low-density non-crystalline InGaZnO4 (mass density 5.24 g/cm³), O atom (bonded to 2 Ga; to 2 Ga and 1 Zn without the defect; 2.39 Å from the defect) at interstitial H (charge +1; as a hydroxyl; nearest metals Zn at 2.5 Å, In at 2.7 Å, Ga at 3.2 Å, Ga at 3.4 Å and Zn at 3.5 Å) | r²SCAN (remark: not checked against measurements; a learned potential made the glass; without the cell's charged background, about 0.2 eV higher per unit of positive charge; with the core hole its sign may differ) | initial-state O 1s binding energy relative to the average for oxygen in the defect-free film: -0.17 eV | defect-induced initial-state shift in the O 1s binding energy of the same atom: -0.19 eV